Computed values

an O vacancy near the interface of HfO₂ on SiO₂ on Si(001) (0.4 Å into amorphous SiO₂ from interface 3 (second SiO₂/HfO₂ interface), site bonded to 2 Hf and 1 Si) was studied in TASK (remark: one site in one model; a metastable level in HSE06; not converged with the cell's size; the same calculation in HSE06 missed its lab check), where its Fermi energy relative to the Si VBM at which charge states +2 and +1 are equally stable equals 0.78 eV.
An ordered monolayer of the silanetriol C4H12O3Si (O-H* + R-Si(OH)3 → O-Si(OH)2R* + H2O, R = butyl) on 4H-SiC(0001), with one OH on each top Si atom (molecular coverage 4.07 nm⁻², 1 per periodic cell) was studied in r2SCAN+rVV10 on rev-vdW-DF2 geometries (remark: this kind of calculation missed its lab check; on the hexagonally stacked one of this polytype's two terraces; such changes were mostly too negative; the silanes aren't cross-linked; the uncoated slab has two close forms, which differ in work function), where its vacuum level shift ΔE_vac on coating, excluding band bending equals 0.84 eV.
borosilicate glass B-O scission by H₂PO₄⁻ (aqueous, cluster model BF₂-OSi(OH)₃) (plus 3 explicit H2O, etchant conc. 1 M, proceeding associatively on a path other than the lowest found) was studied in ωB97M-V/C-PCM//B3LYP-D4 (remark: this method missed its lab check; rough, as a constrained structure stands in for a saddle), where its maximum Gibbs energy rise from the reactants or any minimum to a later transition state at 25 °C equals 83.1 kJ mol⁻¹.
The reaction Si3H8(g) → Si2H5* + SiH3* (dissociative adsorption; Si2H5 goes to the Ge atom and SiH3 to the Sn atom) at neighbouring atoms of two dimers in one row (bare Ge and bare Sn) on hydrogen-passivated (2×1) reconstruction of the germanium (001) surface, outside the reaction site (surface cell area 2.56 nm²) was studied in r2SCAN+rVV10 (remark: not checked against measurements), where its E_ads before reaction (negative = bound) equals -0.63 eV and its reaction energy from separated reactants to product equals -1.99 eV.
An interstitial oxygen atom in aluminum nitride AlN (μ_tot(q = +1) = 1 μB, μ_tot(q = 0) = 0 μB) was studied in HISS + one-dimensional multiphonon theory with HSE06 coupling (remark: the same atoms are lower as another defect; such values missed their lab check badly, and real capture can be far faster), where its hole-capture cross section of the 0 charge state at 300 K, direct multiphonon process equals 1.2e-15 cm².
Within r2SCAN meta-GGA, an O atom (bonded to 1 In, 1 Ga and 1 Zn; 3.63 Å from the defect) at an O vacancy (charge +2; the missing O was bonded to 1 In and 2 Ga; nearest metals Ga at 1.9 Å, In at 2.0 Å, Ga at 2.2 Å, In at 2.9 Å and Ga at 3.6 Å) in In-Ga-Zn oxide (amorphous, 2:3:1 metal atomic ratio) (remark: not checked against measurements; a learned potential made the glass; includes a lasting rearrangement of the glass; without the cell's charged background, about 0.2 eV higher per unit of positive charge; with the core hole its sign may differ) is found to have an initial-state O 1s binding energy relative to the average for oxygen in the defect-free film of 0.43 eV and an initial-state chemical shift of the O 1s XPS binding energy from the same atom's defect-free value of 0.44 eV.
The reaction GaH3* → Ga vacancy + GaH3(g) at a top Ga atom (originally bonded to 5 F) on GaF3(01-12) at its fivefold site (2.01 nm² cell) was studied in HSE06-D3(BJ)//r2SCAN+rVV10 (remark: not checked against measurements; a state may be metastable), where its E_des of the etch product equals 2.31 eV.
Within ωB97M-V/C-PCM//B3LYP-D4, hydrolysis of the Hf–O bond in the HfO₂ cluster model Hf(OH)₃-OHf(OH)₃ by H2O in aqueous solution (model with 6 extra explicit waters, bond hydrolysis in pure water) (remark: this method missed its lab check; the metal has fewer neighbors than in many solids, so may react far more easily than its film; the metal may hold too few waters; ωB97M-V's barriers on metals are below measured ones; forms with a further bridge, which can be much lower, were left out) is found to have a maximum Gibbs energy rise from the reactants or any minimum to a later transition state at 25 °C of 41.9 kJ mol⁻¹ and a log10 of the Eyring rate constant per bond (s⁻¹) in pure water at 25 °C of 5.5.
Within rev-vdW-DF2 with HSE06 band edges, manganese incorporated on the strontium sublattice in Aurivillius-phase Ta₂Bi₂SrO₉ (space group Cmc2₁) (each chemical potential set to the energy per atom of the pure element) (remark: not checked against measurements) is found to have a defect formation energy at mid-gap of 4.69 eV and a lowest-formation-energy charge state at midgap of 1 e.
A vacancy of Si in HfSiO4 (space group I41/amd) (charge +2, spin 2, about Cs symmetry, nucleus: Si with 5 O at 1.65 to 1.86 Å, part of the defect, 3.28 Å from the atom with the most spin) was studied in DD-PBE0 on HSE06 geometries (remark: a lower, rearranged state exists; the state is in doubt; the isotropic part lacks core polarization), where its isotropic ²⁹Si hyperfine parameter A_iso equals 10.3 MHz and its A_dip(²⁹Si) (A∥ = A_iso + 2A_dip) equals -0.13 MHz.
a polar o-phase (Pca21) ZrO₂ (001) film with 6 layers of metal ions and vacuum on both sides ([001] polar axis, 1×2 in-plane cell, 1 OH⁻ per 53 Å² cell bound to the positive side, each balanced by one H⁺ bound to the negative side) was studied in one-shot HSE06 on r2SCAN+rVV10 orbitals and geometries (remark: not checked against measurements; includes the effect of the field from its faces' net charge; rough, as the bare film leaves this phase), where its H₂O adsorption energy per pair of charges placed on the faces, relative to the clean slab (negative if exothermic) equals 0.416 eV.
Within harmonic transition-state theory on RPBE//rev-vdW-DF2, the reaction SiH2Cl2* → SiH2Cl* + Cl* on Si-terminated tetragonal WSi2(112) precovered with 4.0 N(CH3)2 per nm² (1.24 nm² cell) (remark: the barrier may be too high, as the path starts above the reactants' lowest state; the reactant is unbound in this method, so this means little) is found to have a decadic logarithm of the forward rate coefficient in s⁻¹ at 200 °C of -9.9, a decadic logarithm of the forward rate coefficient in s⁻¹ at 300 °C of -6.2 and a decadic logarithm of the forward rate coefficient in s⁻¹ at 400 °C of -3.6.
Nitrogen incorporated on the oxygen sublattice neighboring fluorine incorporated on the oxygen sublattice in rutile SnO₂ (charge +1, spin 1/2, about C2v symmetry, nucleus: F with 3 Sn at 2.16 to 2.24 Å, part of the defect, 2.66 Å from the atom with the most spin) was studied in HSE06 hybrid DFT, where its ∫(ρ↑ − ρ↓) dV over the atom's Voronoi cell equals -0.003 electrons and its atomic p spin population ρp (PAW sphere) equals -0.002 electrons.
Within r2SCAN on r2SCAN+rVV10 geometries, a C atom (in a molecule with no bond to the surface; bonded to H and 2 N; C-N 1.32 to 1.35 Å) of intact adsorbed 1,2,4-triazole on α-cristobalite SiO2(101) with 2.4 OSiMe3 and 2.4 OH per nm² (coverage 0.61 per nm²) (remark: one of several forms of this termination) is found to have an initial-state Bader charge of C (no core hole) of 1.07 e, a Bader charge on C in the core-hole state, including the charge of the hole of -0.19 e and a core-hole-induced increase in the adsorbate's Bader electron count (overestimates CT) of 0.10.
Within r2SCAN+rVV10, a Cl atom (in Cl5Si2; bonded to Si; Cl-Si 2.09 Å; one of 2 alike) of reacted Si2Cl6 (split into Cl5Si2 (on Cu) and Cl (on Cu)) on uncovered (100) face of copper (adsorbate coverage of 0.99 per nm²) (remark: other products may be lower) is found to have a vertical distance above the highest heavy atom of the adsorbate-free surface of 3.3 Å.
Germanium incorporated on the yttrium sublattice neighboring aluminum incorporated on the yttrium sublattice in C-type Y₂O₃ (charge +1, on the Y site with 6 O at 2.28 Å and the Y site with 6 O at 2.25 to 2.33 Å, atom: Al with 5 O at 1.84 to 2.05 Å, part of the defect) was studied in HSE06 ΔSCF on r2SCAN geometries (remark: such values missed their lab check, which had only other elements), where its Al 2p core-level shift with respect to Al_Y in the 0 charge state equals 0.20 eV.